Simulation summary

| crystal | space group | method | magnetic moment [Bohr magnetons per atom] |
|---|---|---|---|
| LuRuAl | Cmcm, #63 | r²SCAN | 0.0 |
| PdAs₃ | Im3̄, #204 | GGA-PBEsol | 0.0 |
| Zn₄Fe₂O₇ | C2/m, #12 | r²SCAN+U | 0.0 |
| Ti₂Nb₄N₃Cl₅F | P1̄, #2 | r²SCAN+D4 | 0.0 |